DFT results

| Crystal | Space group | Case | Functional | Result |
|---|---|---|---|---|
| CaRh<sub>2</sub>Al<sub>2</sub> (100) | P4/nmm, no. 129 | film 4.3 angstroms in thickness | TASK | density of states within about 0.2 eV of the Fermi level 0.539 states/eV per atom |
| Ni8Te | I4/mmm | (001) surface, 3.6 Å film | GGA-PBEsol | density of states within about 0.2 eV of the Fermi level 1.541 states/eV per atom; spin polarisation near the Fermi level -65.43 %; largest spin moment on one atom 0.587 μB |